Calculated properties

1. LaHO [P4/nmm]: DFT-r2SCAN ΔEf -2.41 eV atom⁻¹
2. BiInWO₆ [P3̄1c], p-type carriers: HSE06 + SOC absolute Seebeck coefficient S(T = 600 K) at doping level N = 1e+18 cm⁻³ 496 μV K⁻¹, absolute Seebeck coefficient S(T = 600 K) at doping level N = 1e+19 cm⁻³ 301 μV K⁻¹, absolute Seebeck coefficient S(T = 600 K) at doping level N = 1e+20 cm⁻³ 130 μV K⁻¹, absolute Seebeck coefficient S(T = 600 K) at doping level N = 1e+21 cm⁻³ 60 μV K⁻¹